ordered In0.8Al0.2P0.8As0.2 in Imm2, No. 44 by HLE16 => calculated widest gap near the Fermi level 1.260 eV, calculated gap between filled and empty levels 1.260 eV
Ir3Na3Cs6OCl17 in P1, No. 1 by LC-ωPBE => calculated widest gap near the Fermi level 8.062 eV, calculated gap between filled and empty levels 8.062 eV, largest spin moment on one atom 0.576 μB
Y2Pt6Si in R-3m, (0001) surface, 11.5 Å film by AM05 => work function 4.8 eV
BaSi4O9 in P-6c2, No. 188, Sb-on-Si substitution (6-fold site), 1-in-8 replacement by r²SCAN (remark: doubtful) => substitution energy 5.7 eV
Hf3Te2 in I4/mmm, B substituting for Te, 10% B by r2SCAN+rVV10 => lattice constant a 3.655 Å, lattice constant c 18.19 Å, mean distance from the doped site to its 5 nearest neighbours 2.377 Å, change in volume per atom -1.920 %
BiMo6Se8 in R-3, No. 148, P-on-Se substitution (4-fold site), 1-in-16 replacement by GFN1-xTB (tight binding) (remark: doubtful: the cells may differ in a second way, such as a distortion that only some of them made, so their differences needn't come from the stated change) => density of states within about 0.4 eV of the Fermi level 0.657 states/eV per atom
Pt3SnSe8 in C2/m, No. 12, Sb-on-Pt substitution (site 1 of 2), 1-in-6 replacement by rVV10 (remark: doubtful: it relaxed to a cell whose proportions differ from the given one's by over 8%) => density of states within about 0.4 eV of the Fermi level 0.283 states/eV per atom
Cu2Ag3Au2 in Cmmm, No. 65 by HSE03 => calculated band gap 0.0 eV
TaGe in F-43m, No. 216 by SCAN => density of states within about 0.4 eV of the Fermi level 0.728 states/eV per atom
dilanthanum triselenide in P2_1/m, No. 11 by HISS => calculated band gap 1.7 eV; vs experiment: La2Se3 (I-43d): band gap = 2.3 eV
MoTiSTe3 in P3m1, No. 156, Ta-on-Ti substitution, 1-in-4 replacement by r2SCAN+rVV10 => substitution energy 1.0 eV
Tl2Li3Br5 in C2/m, No. 12 by PET-OMat-S (machine-learned potential) (remark: without LO-TO splitting) => highest zone-center phonon 323 cm⁻¹
Mn3V4GdO12 in Im-3, No. 204, neutral vanadium vacancy, 40-atom supercell by PBEsol => density of states within about 0.4 eV of the Fermi level 0.551 states/eV per atom, spin polarisation near the Fermi level 31.73 %, net spin moment of the cell 48.95 μB, largest spin moment on one atom 6.917 μB
AuTi4C2As in P-6m2, No. 187 by rMS-RPBEl (remark: doubtful: it includes the strain energy of another functional's geometry) => formation energy -0.8 eV per atom
Ti6CBi2(101) in I4/mmm, No. 139, 4.8 Å thick by PBEsol => mean distance to the nearest neighbour 2.267 Å, distance between the film's outermost nuclei 3.301 Å, shortest distance between two atoms 2.051 Å
L12 Ni3Pt, Rh-on-Pt substitution, 1-in-8 replacement by PBEsol => substitution energy 0.4 eV
MnMgSi(100) in P4/nmm, No. 129, 7.6 Å thick by r²SCAN (remark: doubtful) => surface energy 1.4 J/m²
elemental iodine in P2/c, No. 13, neutral interstitial H, 32-atom supercell by DD-RSH-CAM (remark: doubtful) => calculated widest gap near the Fermi level 0.735 eV, calculated gap between filled and empty levels 0.735 eV; vs experiment: undoped I (Cmce): band gap = 1.3 eV
MgS2C2O6F6 in R-3, No. 148, 2D sheet, 2-layer slab by HSE06+D3 (remark: doubtful) => hole mass (harmonic mean over directions) 6.542 m_e
Pb3SeTe2 in Pmmn, (010) surface, 12.7 Å film by HSE06 => ionization energy 4.8 eV
In6PAs5 in Cm, No. 8 by PBEsol+D3(BJ) => calculated band gap 0.0 eV
In2Al2AsSb3 in P1 by PBEsol => formation energy -0.1 eV per atom
CaGa4O7 in C2/c, Ge substituting for Ga (site 1 of 2), 1 in 8 by HSE06 => substitution energy 2.8 eV
AgRa2ReS4O2 in I4/mmm by OFR2 => calculated band gap 0.0 eV
W2V2S7Se in P3m1, Cl substituting for S (site 6 of 7), 1 in 21 by rVV10 => lattice constant a 3.229 Å, lattice constant c 24.76 Å, mean distance from the doped site to its 3 nearest neighbours 2.447 Å, change in volume per atom 0.083 %
Ba4Pd8As4Bi3Sb in Amm2 by PBEsol (remark: doubtful: it relaxed to a cell whose proportions differ from the given one's by over 8%) => formation energy -0.7 eV per atom
ordered Cd0.875Hg0.125S0.875Se0.125 in R3m, No. 160, neutral native S interstitial, supercell size: 48 atoms, reference: pure elements by r²SCAN => formation energy 1.3 eV
Hf2Cr2C3 in R3m, No. 160, neutral Hf vacancy (3-fold site), supercell size: 28 atoms, reference: pure elements by SevenNet-l3i5 (machine-learned potential) (remark: doubtful: it relaxed to a cell whose proportions differ from the given one's by over 8%) => formation energy 4.0 eV
Ag2RhF8 in C2/m, No. 12 by HSE06 (remark: doubtful) => calculated band gap 0.5 eV
RhRu5 in C2/m, No. 12 by r²SCAN => volume 14 Å³ per atom
Zn5Hg2Se7 in Imm2, No. 44, Sb-on-Hg substitution, 1-in-4 replacement by r²SCAN => lattice constant a 4.066 Å, lattice constant b 29.03 Å, lattice constant c 5.909 Å, mean distance from the doped site to its 4 nearest neighbours 2.876 Å, change in volume per atom 1.847 %
NbAlCN(11-20) in P3m1, No. 156, 4.8 Å thick by r²SCAN => density of states within about 0.2 eV of the Fermi level 0.237 states/eV per atom